DFT results

Formula & Space group & Case & Method & Remark & Result \\
\hline
AlAuNi₂Sb₂ & R3m, rhombohedral & ε_biax = -1.2% in the (0001) plane & r²SCAN+rVV10 & - & density of states N(E) averaged over approximately EF ± 0.2 eV 0.368 states/eV per atom \\
Nb₃GeS₄O & P6̄m2, hexagonal & - & GGA-PBE & - & density of states N(E) averaged over approximately EF ± 0.2 eV 0.446 states/eV per atom \\
Pt2Mo-type Ni₂V & Immm, orthorhombic & ε_biax = +1.5% in the (010) plane & GGA-PBEsol & - & density of states N(E) averaged over approximately EF ± 0.2 eV 0.873 states/eV per atom; mean Fermi velocity ⟨vF⟩ 3.322 10⁵ m/s; E_strain 3.015 meV atom⁻¹; direction-averaged in-plane stress σip (positive for tension) 2.833 GPa \\
Cd₃SnSe₂Te₂ & Pm, monoclinic & at the lattice parameters of SnGe₃Se₂Te₂ & rVV10 & - & density of states N(E) averaged over approximately EF ± 0.2 eV 0.248 states/eV per atom \\
Co₂Rh & P3̄m1, trigonal & - & r²SCAN & - & density of states N(E) averaged over approximately EF ± 0.2 eV 1.046 states/eV per atom; mean Fermi velocity ⟨vF⟩ 3.656 10⁵ m/s; spin polarization P close to the Fermi level -69.22 %; maximum atom-resolved spin moment 2.017 Bohr magnetons \\
Pd₂BaSb₂ & P4/mmm, tetragonal & +2% biaxial (001) strain at constant perpendicular cell length & LDA & - & density of states N(E) averaged over approximately EF ± 0.2 eV 0.384 states/eV per atom \\
Bi₂Ni₂TiSr & R3m, rhombohedral & ε_biax = +0.8% in the (0001) plane & GGA-PBEsol & doubtful & density of states N(E) averaged over approximately EF ± 0.2 eV 0.235 states/eV per atom \\
AlNiFePt & F4̄3m, cubic & - & r²SCAN & - & density of states N(E) averaged over approximately EF ± 0.2 eV 0.806 states/eV per atom; mean Fermi velocity ⟨vF⟩ 3.502 10⁵ m/s; spin polarization P close to the Fermi level -52.59 %; maximum atom-resolved spin moment 3.174 Bohr magnetons \\